Computed values

MgZnGeO4 (space group Imma), N substituting for O (next to 1 Ge, 1 Mg and 2 Zn), 1 in 16
functional: DFT (LDA)
theoretical widest DOS gap near the Fermi level EF: 1.020 eV
theoretical electronic gap between occupied and empty levels: 0.000 eV

TaSSe, As substituting for S in a sheet, 1 in 12
functional: PET-OMAD-S (machine-learned potential)
ΔE_sub: 1.60 eV

cubic Pb4TeSe3 (space group Pm-3m)
functional: PW91
mean atomic volume: 31.3 A^3/atom

monoclinic ZrO2 (space group P21/c), (010) surface, 5.2 Å film
functional: HSE06@PBE
EA: 1.36 eV
lab value: ZrO2 (phase not stated): electron affinity = 2.4 eV

Sc5InN6 (space group Cmmm)
functional: DFT-PBE
remark: doubtful
directional harmonic mean hole mass ⟨1/mh*⟩⁻¹: 0.340 m₀

cubic ZnCdGa4O8 (space group F-43m)
functional: DFT-PBEsol
transverse wave speed cT in a polycrystalline solid: 3.195 km/s
Debye temperature ΘD from the average sound velocity: 480.5 K

tetragonal Ga2AlPAs2 (space group I-4m2), (100) face, 4.0 Å film
functional: DFT-PBEsol
mean nearest-neighbour distance: 2.350 Å
film thickness measured between the outermost atomic centers: 3.197 Å
min. internuclear distance: 2.282 Å

Ge3Si3N8 (space group Pm), neutral Ge-on-Si antisite (site 1 of 3), 28-atom cell
functional: HSE06@PBE
theoretical widest DOS gap near the Fermi level EF: 4.800 eV
theoretical electronic gap between occupied and empty levels: 4.800 eV

CoAuSi4 (space group R-3m), (11-20) surface, 3.9 Å film
functional: DFT (LDA)
remark: doubtful: it includes the strain energy of another functional's geometry
surface energy σ: 1.41 J m⁻²

costibite CoSbS (space group Pmn21)
functional: DFT-PBE
N(E) within ~0.2 eV of EF: 0.164 states/eV per atom

cubic AlP, (110) face, 5.8 Å film
functional: hybrid DFT (HSE06)
ionization potential: 6.07 eV

tetragonal BaSrF4 (space group P4/mmm)
functional: PBE0
theoretical E_gap: 9.40 eV

ReRh, slab cut parallel to the (110) plane, about 10 Å thick ({100} on the underlying cubic axes), with Co for the outermost Rh
functional: DFT-PBE
work function Φ: 4.65 eV

monoclinic CdNi2Br6 (space group C2/m), two-dimensional structure, 2 layers
functional: rev-vdW-DF2
net spin moment: 0.44 μ_B/atom

trigonal Mg2CdZn3O6 (space group P3m1), P atom occupying an O lattice site (site 5 of 6), 1 in 18
functional: DFT-PBE
ΔE_sub: 4.19 eV

trigonal SrMn2P2 (space group P-3m1), (11-20) face, 5.7 Å film
functional: DFT (r2SCAN)
remark: doubtful: it includes the strain energy of another functional's geometry
surface energy σ: 0.89 J m⁻²

rammelsbergite (NiAs2)
functional: DFT-PBE
enthalpy of formation: -0.23 eV/atom

H2CoO2 (space group P-3m1), sheet, 1 layer
functional: hybrid DFT (HSE06)
maximum site-projected spin moment: 2.722 μB

LiB2C4 (space group Amm2)
functional: DFT (r2SCAN)
N(E) within ~0.4 eV of EF: 0.194 states/eV per atom

cubic Li4Zn4As3P (space group P-43m), neutral Li antisite on the Zn site, 24-atom cell
functional: mBJ
remark: doubtful
net spin magnetisation per cell: 0.397 μB
maximum site-projected spin moment: 0.037 μB

NiAl3 (space group R-3m), (11-20) surface, 8.6 Å film
functional: DFT-PBE
theoretical E_gap: 0.00 eV
lab value: bulk NiAl3 (Pnma): band gap = 0 eV (metallic, no gap)

trigonal BaCa2F6 (space group P-3m1), (10-10) face, 10.5 Å film
functional: SevenNet-l3i5 (machine-learned potential)
surface energy σ: 0.49 J m⁻²

rhombohedral TaNbMo3 (space group R3m), (11-20) face, 6.8 Å film
functional: revPBE
remark: doubtful: it includes the strain energy of another functional's geometry
surface energy σ: 2.80 J m⁻²

monoclinic Sn3Ge2SiN8 (space group Pm)
functional: rSCAN
remark: doubtful: it includes the strain energy of another functional's geometry
enthalpy of formation: -0.08 eV/atom